Crystal	Symmetry	Theory	Lowest zone-center optical phonon frequency (negative if imaginary) [cm^-1]
LiAlS2	No. 164	PET-OMAD-S (machine-learned potential)	193.7